[LAK ΔSCF on r2SCAN geometries] amorphous In-Zn oxide (In:Zn = 1:1), In atom (neighbours O at 1.99, 2.03, 2.10 and 2.12 Å; nearest metal Zn at 2.88 Å; 2.44 Å from the defect) at an O vacancy (charge +2; the missing O was bonded to 2 In and 2 Zn; nearest metals In at 2.4 Å, In at 2.7 Å, Zn at 2.7 Å, Zn at 2.7 Å and Zn at 2.7 Å) (remark: not checked against measurements; a learned potential made the glass; without the cell's charged background, about 0.2 eV higher per unit of positive charge): ΔBE(In 3d) relative to the In mean in the defect-free film = 0.50 eV
[r²SCAN] AlRh (Pm-3m), vacancy-mediated migration of Sc, substituting for Al, as a complex with a vacant Al site: q_Bader(Sc) at the transition state = 1.55 e, Sc magnetic moment at the saddle point = 0 Bohr magnetons, relaxation volume at the saddle point = 5.1 Å³, d_min(Sc-Rh) at the TS = 2.39 Å
[r2SCAN+rVV10 on rev-vdW-DF2 geometries] bare rutile SnO2(110), ordered monolayer of the phosphonic acid C6H7O3P (R-PO(OH)2 → RPO3H* + H*, R = phenyl, H* on a surface anion) (remark: not checked against measurements; sensitive to the slab's thickness; a small difference, which magnifies errors; at one density or more, not every molecule is bonded to the surface; at one density or more, protons moved, so the layer isn't quite the equation's product; at one density or more, a proton has passed between the heads, so the equation gives their average form): differential reaction energy per molecule from 3.11 to 4.66 molecules/nm² (negative = favorable) = -1.3 eV
[RPBE on r2SCAN geometries] AuAl2 (Fm-3m), Rh on Au's site (remark: not checked against measurements): solution energy of Rh relative to bulk Rh and bulk Au = -1.03 eV
[r2SCAN+rVV10] non-polar orthorhombic (Pbcn) HfO2 with N on 1.56% of the anion sites and F on 1.56% of the anion sites, relaxed lattice, Hf32O62NF simulation cell (remark: not checked against measurements): relative energy with respect to the ferroelectric Pca2_1 phase = 75.2 meV per formula unit
[HSE06-D3(BJ)//r2SCAN+rVV10] otherwise H-terminated Ge(001)-(2×1), reaction SbH3(g) → SbH2* + H* (dissociative adsorption; SbH2 goes to the Sn atom and H to the Ge atom) at the two atoms of one dimer (bare Ge and bare Sn), cell cross-section 2.56 nm² parallel to the surface (remark: not checked against measurements): adsorption energy of the reactant before it reacts (negative values mean binding) = -1.00 eV, E_rxn at the most stable site found (product vs. separated reactants) = -2.05 eV
[r²SCAN] Au-for-Ti substitution in amorphous Ti38B25N37, site-averaged (remark: not checked against measurements; a learned potential made the glass; only 2 sites gave a value; sites were chosen for an easy hop of the host's atom): migration barrier into a neighboring Ti vacancy = 0.62 eV
[transition-state theory on PBEsol with r2SCAN+rVV10's prefactor] lone Si ad-atom on Au(111) (remark: the same calculation in r2SCAN+rVV10 missed its lab check on barriers; the prefactor is assumed, and may be tenfold off): exchange rate per path with a surface atom at 25 °C = 900000 s⁻¹, exchange rate per path with a surface atom at 100 °C = 2.1e+07 s⁻¹, exchange rate per path with a surface atom at 250 °C = 7.3e+08 s⁻¹, exchange rate per path with a surface atom at 400 °C = 5.3e+09 s⁻¹
[r²SCAN] CMo2 (Pbcn), ζ-Fe2N-type, a shortest and b longest, slip plane (010), shear direction [100], other stresses zero: modulus of rigidity at low strain = 190 GPa
[LAK on r2SCAN geometries] amorphous In-Zn oxide (In:Zn = 2:1), O atom (bonded to 4 In at 2.12 to 2.21 Å), defect-free, quenched sample 3 (remark: such values missed their lab check; a learned potential made the glass): ¹⁷O quadrupolar coupling constant C_Q = 1.76 MHz
[r²SCAN] InAs (F-43m), under a constant hydrostatic pressure of 4 GPa, in tension along [100], other stresses relaxed, stress and strain counted from the hydrostatic state: lateral strain in the [010] direction at 1% elongation = -0.4 %, lateral strain in the [010] direction at 2.5% elongation = -1.0 %, lateral strain in the [010] direction at 5% elongation = -1.9 %, lateral strain in the [010] direction at 7.5% elongation = -2.7 %, lateral strain in the [010] direction at 10% elongation = -3.5 %, lateral strain in the [010] direction at 12.5% elongation = -4.2 %
[GGA-PBEsol] adsorbate-free Ru(0001), band of the skeletal bend at Ru bonded to C and 9 Ru (mixed with the skeletal bend at CH2 bonded to C and three Ru; antisymmetric Ru-C stretch of CH2 bonded to C and three Ru; one mode per cell) at the reacting site after the step ZnEt2 → ZnEt* + Et*, cell covering 1.0 square nanometres (remark: such values missed their lab check in r2SCAN+rVV10; the product may have lower forms): harmonic vibrational wavenumber ν̃ = 332 cm-1